DFT results

r2SCAN+U run on Na₂MoF₆ (P4₂/mnm) finished: density of states effective mass for electrons = 14 mₑ, electron effective density of states (Nc) at 300 K = 1.3e+21 per cm³, energy of the next same-spin conduction band above the lowest conduction band = 0.00 eV, E_CBM(opposite spin) − E_CBM = 1.15 eV, valence-band hole effective mass = 49 mₑ, valence band DOS mass = 14 mₑ
r²SCAN run on RbAgRuF₆ (P312) finished: density of states effective mass for electrons = 14 mₑ, electron effective density of states (Nc) at 300 K = 1.3e+21 per cm³, energy of the next same-spin conduction band above the lowest conduction band = 0.00 eV, E_CBM(opposite spin) − E_CBM = 1.81 eV, valence-band hole effective mass = 19 mₑ, valence band DOS mass = 12 mₑ
r²SCAN run on AcBeAlO4 (I-4) finished: density of states effective mass for electrons = 0.42 mₑ, electron effective density of states (Nc) at 300 K = 6.8e+18 per cm³, spacing of the two lowest CBs = 2.19 eV, valence-band hole effective mass = 1.9 mₑ, valence band DOS mass = 4.3 mₑ, effective density of states in the valence band at 300 K = 2.3e+20 per cm³
r2SCAN+rVV10 run on C6N4S2Cl2 (P21/c) finished: density of states effective mass for electrons = 3.4 mₑ, electron effective density of states (Nc) at 300 K = 1.6e+20 per cm³, spacing of the two lowest CBs = 0.00 eV, valence-band hole effective mass = 7.4 mₑ, valence band DOS mass = 7.2 mₑ, effective density of states in the valence band at 300 K = 4.9e+20 per cm³